Calculated properties

| Formula | Symmetry | Case | Functional | Remark | Result |
|---|---|---|---|---|---|
| Ti2GeN | P63/mmc, No. 194 | point defect Bi_Ti, 25% Bi substitution | r²SCAN | - | mean distance from the doped site to its 3 nearest neighbours 3.015 Å; change in volume per atom 25.16 % |
| Ga2TeSe | Pnma | sheet, 2 layers | r2SCAN+rVV10 | doubtful: the result may have an error that comes from the set-up or the analysis | electron effective mass 0.21 m_e |
| Ca3Sr4 | - | thin (110)-oriented layer, roughly 10 Å in thickness, a {110} face of the cubic parent, outermost calcium substituted with barium | HSE | - | work function 2.54 eV |
| LiCN4H2O | P-1 | sheet, 2 layers | r2SCAN+D3(BJ) | - | cleavage energy 0.71 J/m2 |
| Pd2Si | P31m, No. 157 | point defect In_Pd (11-fold site), 1 of 18 replaced | r²SCAN | - | lattice constant a 6.581 Å; lattice constant c 3.438 Å; mean distance from the doped site to its 11 nearest neighbours 2.831 Å; change in volume per atom 1.774 % |
| AgHg2GaSe4 | I-42m | In substituting for Hg, 1 in 8 | PET-MAD-S 1.6 (machine-learned potential) | - | substitution energy -0.91 eV |
| Mo5NbTaP7 | P3m1, No. 156 | neutral point defect P_i, 42-atom supercell | r²SCAN | - | density of states within about 0.4 eV of the Fermi level 0.448 states/eV per atom |
| Ca3Mg3In2Ga | - | (10-10) film, about 14 Å thick (on the ordered crystal's own axes) | r²SCAN | - | work function 3.22 eV |
| ordered Hf0.5ZrTi0.5CN | C2/m, No. 12 | - | r²SCAN | - | calculated band gap 0.00 eV |
| BiNbO4 | P-1 | - | BEEF-vdW | doubtful: it includes the strain energy of another functional's geometry | formation energy -2.19 eV/atom |
| TiV5 | Cmmm | (100) surface, 8.6 Å film | DFT-LDA | doubtful: it includes the strain energy of another functional's geometry | surface energy 2.45 J/m2 |
| AgCuSiSSe2 | P21, No. 4 | - | r²SCAN | - | volume 21.3 Å³/atom |